Within HSE06 (partly with r2SCAN force constants) + T-matrix and Boltzmann transport, W<sub>Al</sub> in zincblende AlP (#216) (defect charge +1, spin moment 2 μ<sub>B</sub>, phonon-electron scattering not included) (remark: the same calculation in r2SCAN missed its lab check on dopants that give free carriers; the defect's scattering is probably a little low; leaves out scattering by the defect's spin or reorientation) is found to have a lattice thermal conductivity at 300 K (1e17 defects/cm³) of 104 W/(m K), a lattice thermal conductivity at 300 K (1e18 defects/cm³) of 97.1 W/(m K), a lattice thermal conductivity at 300 K (1e19 defects/cm³) of 75.3 W/(m K), a lattice thermal conductivity at 300 K (1e20 defects/cm³) of 36.8 W/(m K) and a lattice thermal conductivity at 300 K (1e21 defects/cm³) of 10.4 W/(m K).
Co<sub>Al</sub> in Al1 N1 (charge state 0, 4 unpaired spins, defect concentration 1e20 cm⁻³, isotropic average) was studied in r2SCAN + T-matrix and Boltzmann transport (remark: this method missed its lab check; leaves out scattering by the defect's spin or reorientation), where its lattice thermal conductivity at 300 K (with only the defect's mass change) equals 219 W/(m K) and its lattice thermal conductivity at 300 K (with only the defect's force-constant change) equals 252 W/(m K).
Within HSE06 (partly with r2SCAN force constants) + T-matrix and Boltzmann transport, Al<sub>Ge</sub> in rutile GeO<sub>2</sub> (defects of charge -1 at 1×10²⁰ cm⁻³, no scattering by free electrons or holes, mean over crystal directions) (remark: the same calculation in r2SCAN missed its lab check on dopants that give free carriers; the defect's scattering is probably a little low) is found to have a lattice thermal conductivity at 300 K (free paths limited by boundaries to 20 nm) of 14.3 W/(m K), a lattice thermal conductivity at 300 K (free paths limited by boundaries to 100 nm) of 25.7 W/(m K) and a lattice thermal conductivity at 300 K (free paths limited by boundaries to 1000 nm) of 39.5 W/(m K).
Within PBEsol (partly with r2SCAN force constants) + T-matrix and Boltzmann transport, Ag<sub>C</sub> in 4H-SiC (4H polytype, C(h) site, q = +3, no phonon-carrier scattering, directionally averaged) (remark: the same calculation in r2SCAN missed its lab check on dopants that give free carriers; the defect's scattering is probably a little low; rough, as it's largely extrapolated to long waves; from a small supercell, whose images affect the defect strongly) is found to have a lattice thermal conductivity at 300 K (1e21 defects/cm³) of 32.0 W/(m K).
Sb<sub>Al</sub> in corundum (Al<sub>2</sub>O<sub>3</sub>) (defect charge q = 0, orientation-averaged) was studied in PBEsol (partly with r2SCAN force constants) + T-matrix and Boltzmann transport (remark: the same calculation in r2SCAN missed its lab check; may not be converged in the phonon mesh), where its lattice thermal conductivity at 300 K (1e17 defects/cm³) equals 36.4 W/(m K), its lattice thermal conductivity at 300 K (1e18 defects/cm³) equals 36.1 W/(m K), its lattice thermal conductivity at 300 K (1e19 defects/cm³) equals 33.9 W/(m K), its lattice thermal conductivity at 300 K (1e20 defects/cm³) equals 25.0 W/(m K) and its lattice thermal conductivity at 300 K (1e21 defects/cm³) equals 11.4 W/(m K).
Within HSE06 (partly with r2SCAN force constants) + T-matrix and Boltzmann transport, Na<sub>In</sub> in bixbyite In<sub>2</sub>O<sub>3</sub> (indium site of C2 point symmetry, uncharged, [defect] = 1 × 10²⁶ m⁻³) (remark: the same calculation in r2SCAN missed its lab check) is found to have a lattice thermal conductivity at 300 K (free paths limited by boundaries to 20 nm) of 3.32 W/(m K), a lattice thermal conductivity at 300 K (free paths limited by boundaries to 100 nm) of 5.21 W/(m K) and a lattice thermal conductivity at 300 K (free paths limited by boundaries to 1000 nm) of 8.48 W/(m K).
Within PBEsol (partly with r2SCAN force constants) + T-matrix and Boltzmann transport, H<sub>i</sub> in monoclinic HfO<sub>2</sub> (defects of charge +1 at 1×10²⁰ cm⁻³, no scattering by free electrons or holes, mean over crystal directions) (remark: the same calculation in r2SCAN missed its lab check on dopants that give free carriers; the defect's scattering is probably a little low; the host's anharmonic force constants fit less well than usual) is found to have a lattice thermal conductivity at 300 K (free paths limited by boundaries to 20 nm) of 5.13 W/(m K), a lattice thermal conductivity at 300 K (free paths limited by boundaries to 100 nm) of 8.05 W/(m K) and a lattice thermal conductivity at 300 K (free paths limited by boundaries to 1000 nm) of 11.2 W/(m K).
Within HSE06 (partly with r2SCAN force constants) + T-matrix and Boltzmann transport, Ni<sub>i</sub> in zincblende BN (with 1 × 10²⁰ cm⁻³ of charge-neutral defects) (remark: the same calculation in r2SCAN missed its lab check) is found to have a lattice thermal conductivity at 300 K (with only the defect's force-constant change, as if it had no mass) of 256 W/(m K).